the aqueous oxidation of the Si-Si bond of SiH2(SiH3)-SiH3 (a cluster model of silicon) by H2O2 with H3O⁺, 3 further explicit waters, etchant at 1 mol/L, its parts already together, one-step oxidation
functional: PBE0-D3(BJ)/SMD//B3LYP-D4
remark: this method missed its lab check
maximum Gibbs energy rise from the reactants or any minimum to a later transition state at 25 °C: 118.0 kJ mol⁻¹
log₁₀(k<sub>TST</sub>/s⁻¹) per bond (25 °C, [preassociated etchant] = 1 M): -7.9

the gas-phase dissociative ionization e⁻ + ZnF(acac) → Zn(acac)⁺ + F + 2 e⁻, acac: acetylacetonato
functional: B2GP-PLYP-D3(BJ)//ωB97X-D3(BJ)
remark: not checked against measurements
reaction threshold energy from thermochemistry at 0 K: 12.09 eV

4H-silicon carbide (P6<sub>3</sub>mc), B–O complex (BC–OC), in its lowest form at each charge
functional: HSE06 hybrid DFT
remark: a charge isn't stable at this strain; not checked against measurements
formation enthalpy change of the defect in charge state 0 with -2% equibiaxial strain in the (001) plane: 413 meV

Al<sub>2</sub>Ti intermetallic (Cmmm), Ti randomly substituted for Al, 6.2 per 100 lattice sites, or 9% of the Al sites
functional: r2SCAN on PBEsol geometries
remark: run without spin, though such a defect may be magnetic
N(E<sub>F</sub>): 0.59 states/(eV atom)

SiSiSi* → Si<sub>2</sub>* + Si* on Rh(211)
functional: optB88-vdW//rev-vdW-DF2
remark: not checked against measurements; an adsorbate's atoms are at most weakly bonded to each other
Δ<sub>r</sub>E for separately adsorbed species: -0.29 eV

reaction MoCp(CO)* → Mo(CO)* + (Cp)* on Mo(111)
functional: rev-vdW-DF2
remark: this method missed its lab check
E<sub>a</sub> from the adsorbed reactant: 0.73 eV

amorphous HfO2 with 6.7 OH per nm², (cyclopentadienyl)tris(dimethylamido)hafnium adsorbed on a full inhibitor layer of (dimethylamino)trimethylsilane (bound by SiMe3(NMe2) + H* → SiC3H9* + C2H7N; 2.5 per nm²), less one molecule per cell,, 1.19 nm² cell
functional: transition-state theory on HSE06-D3(BJ)//r2SCAN+rVV10
remark: not checked against measurements; one patch of a glass that a learned potential made; with estimated vibrations
Arrhenius activation energy of molecular desorption at 250 °C: 1.20 eV
base-10 logarithm of the rate constant for desorption of the intact molecule in s⁻¹ at 150 °C: 4.8
base-10 logarithm of the rate constant for desorption of the intact molecule in s⁻¹ at 250 °C: 7.5
base-10 logarithm of the rate constant for desorption of the intact molecule in s⁻¹ at 350 °C: 9.4

amorphous InGaZnO<sub>4</sub>, O atom (bonded to 1 In and 2 Zn; 3.06 Å from the defect) at an O vacancy (charge 0; the missing O was bonded to 3 In and 1 Ga; nearest metals In at 1.5 Å, In at 2.1 Å, Ga at 2.5 Å, In at 2.8 Å and Ga at 3.5 Å)
functional: r2SCAN meta-GGA
remark: not checked against measurements; a learned potential made the glass; with the core hole its sign may differ
initial-state O 1s core-level shift (CLS) from the mean O binding energy in the defect-free film: -0.50 eV
initial-state oxygen 1s core-electron binding energy minus that of the same atom without the defect: 0.22 eV

bare Pt(111), H2 adsorbed, 1.07 nm² cell, gas at 10 Pa
functional: transition-state theory on rev-vdW-DF2//r2SCAN+rVV10
remark: this method missed its lab check on desorption; its electronic state is in doubt
log10(equilibrium coverage) of the molecularly adsorbed species at 250 °C, as a fraction of sites and with reactions neglected: -6.1

polar Pca2₁ phase of HfO<sub>2</sub> with 3.12 cat.% Mg and compensating vacancies on 1.56% of O sites, (001) film at -3% biaxial strain, one quasi-random Hf31MgO63 cell, uniform polarization reversal through the tetragonal structure
functional: r2SCAN+rVV10
remark: not checked against measurements
switching barrier E<sub>b</sub>: 74.5 meV per formula unit
energy of the switched state relative to the initial state, with the dopant sites unchanged: 13.5 meV per formula unit
P<sub>sp</sub> (half the switching charge along c): 59.0 μC/cm2

thermal ALD of CoAl on Al/Co-terminated CoAl(110) from Co(iPr-amd)2, then Al(C2H5)3, doses: 10 Pa for 2 s then 100 Pa for 10 s, with 5 s purges, iPr-amd: N,N'-diisopropylacetamidinate
functional: a mean-field microkinetic model on optB88-vdW//rev-vdW-DF2 (worse than guessing on published processes)
remark: this model missed its lab check; the precursor already loosens a ligand as it lands; the model has no sink for the precursor's carbon, so any that stays limits growth; no growth of CoAl, with solid AlN favoured; that may be false, as this functional puts deposition too far uphill; not yet steady
net Al gain per ALD cycle at a substrate temperature of 200 °C: 0.098 atoms/nm²
net Co gain per ALD cycle at a substrate temperature of 200 °C: 0.00 atoms/nm²

homogeneous gas reaction in which GeCl<sub>4</sub> and BH<sub>3</sub> swap ligands to yield GeHCl<sub>3</sub> and BH<sub>2</sub>Cl
functional: ωB97M-V//ωB97X-D3(BJ)
κ<sub>Eck</sub> at 100 °C for the highest-lying TS: 1
κ<sub>Eck</sub> at 200 °C for the highest-lying TS: 1
κ<sub>Eck</sub> at 300 °C for the highest-lying TS: 1
κ<sub>Eck</sub> at 400 °C for the highest-lying TS: 1